Calculated properties

monoclinic HfO2 [P21/c], Ti on Hf's site next to interstitial H, charge 0, spin 1/2, about C1 symmetry, nucleus: Ti with 7 O at 2.08 to 2.20 Å and 1 H at 2.20 Å, part of the defect and with the most spin by DD-PBE0 on HSE06 geometries (remark: transition-metal guests' couplings missed their lab check; the orbital term is left out, and may be large) -> titanium-47 axial hyperfine parameter b, defined by A∥ = a + 2b 17.6 MHz